{"compound": "YIr2GeP", "space_group": "I4mm", "method": "HSE06", "calculated band gap [eV]": 0.00}
{"compound": "C7H5P", "space_group": "Pc", "system": "+1% uniaxial strain along [010]", "method": "LDA", "remark": "doubtful: the cell may not be fully relaxed", "calculated band gap [eV]": 2.92}
{"compound": "Co5GaAs", "space_group": "P4/mmm", "method": "WC", "calculated band gap [eV]": 0.00}
{"compound": "NbMoAs4", "space_group": "P2/m", "system": "+1.5% shear strain between [010] and [001]", "method": "HSE06", "calculated band gap [eV]": 0.00}
{"compound": "Rb4KNaAs2", "space_group": "P-6m2", "system": "on the lattice of Rb4KNaSb2", "method": "HSE06", "calculated band gap [eV]": 0.23}
{"compound": "Sr4Sn3O10", "space_group": "I4/mmm", "system": "+2.4% biaxial strain in the (100) plane, other dimensions held", "method": "HSE06", "calculated band gap [eV]": 3.00}
{"compound": "TaSe5", "space_group": "Cmcm", "method": "HISS", "calculated band gap [eV]": 0.00}
{"compound": "Sr4Hf3O10", "space_group": "I4/mmm", "method": "rSCAN", "calculated band gap [eV]": 4.28}
{"compound": "Cu2WSe5", "space_group": "C2/m", "method": "optB88-vdW", "calculated band gap [eV]": 0.00}
{"compound": "Ca3As2", "space_group": "P63/mmc", "method": "evGW@r²SCAN", "calculated band gap [eV]": 2.69}
{"compound": "YSnGe", "space_group": "P63/mmc", "method": "r²SCAN+SOC", "calculated band gap [eV]": 0.00}
{"compound": "WCo3CuAl3", "space_group": "P4mm", "method": "r²SCAN", "calculated band gap [eV]": 0.00}
{"compound": "Bi2TeO6", "space_group": "Aea2", "method": "DSH", "calculated band gap [eV]": 3.36}
{"compound": "Ta2Co2AlBi", "space_group": "I-42d", "method": "LDA+U", "calculated band gap [eV]": 0.79}
{"compound": "Co3Au3Sn2", "space_group": "Pm", "system": "+2% uniaxial strain along [010], other dimensions held", "method": "GGA-PBEsol", "calculated band gap [eV]": 0.00}
{"compound": "Hf2Mn3Fe", "space_group": "R-3m", "system": "+0.75% biaxial strain in the (10-10) plane", "method": "GGA-PBEsol", "calculated band gap [eV]": 0.00}
{"compound": "C14H14N4O6", "space_group": "P-1", "system": "at 1 GPa", "method": "LDA", "calculated band gap [eV]": 1.87}
{"compound": "MnSnCl6", "space_group": "P312", "method": "r²SCAN", "remark": "not the ground state", "calculated band gap [eV]": 1.34}
{"compound": "SrMgZnF6", "space_group": "P312", "method": "DSH", "calculated band gap [eV]": 11.86}
{"compound": "In3AlGa2P3Sb3", "space_group": "P31m", "method": "LAK", "calculated band gap [eV]": 0.68}
{"compound": "SnV2S5Te", "space_group": "P3m1", "method": "HSE06+D3(BJ)", "calculated band gap [eV]": 0.00}
{"compound": "Mn2IrO4", "space_group": "P2/m", "method": "PBEsol+DMFT", "calculated band gap [eV]": 1.46}
{"compound": "B2 NiTi", "space_group": "Pm-3m", "method": "mBEEF", "calculated band gap [eV]": 0.00, "experiment": "band gap 0 eV (austenite, metallic, no gap)"}
{"compound": "Mo5Ru2", "space_group": "C2/m", "method": "HISS", "calculated band gap [eV]": 0.00}
{"compound": "RhPt5Ru4", "space_group": "P4/mmm", "system": "on the lattice of RhPt5Cu4", "method": "HSE06", "calculated band gap [eV]": 0.00}
{"compound": "SnSi4", "space_group": "I-4m2", "method": "LDA", "calculated band gap [eV]": 0.21}
{"compound": "LaY2O4", "space_group": "Cmcm", "system": "+1.5% biaxial strain in the (001) plane, other dimensions held", "method": "HSE06", "calculated band gap [eV]": 0.00}
{"compound": "In5GaP4Sb2", "space_group": "Cm", "method": "r²SCAN", "calculated band gap [eV]": 0.15}
{"compound": "Sc2O3", "space_group": "C2/m", "system": "+1.2% shear strain between [001] and [010]", "method": "GGA-PBEsol", "calculated band gap [eV]": 3.77, "experiment": "unstrained Sc2O3 (cubic, Ia-3): band gap 6.0 eV"}
{"compound": "YTaIr2Sb2", "space_group": "Pmn21", "method": "GGA-PBEsol", "calculated band gap [eV]": 0.81}
{"compound": "Sc3TiSn2N2", "space_group": "P3m1", "method": "PBEsol+DMFT", "calculated band gap [eV]": 0.00}
{"compound": "WTiSn2S8", "space_group": "C2/m", "method": "HSE06", "calculated band gap [eV]": 0.00}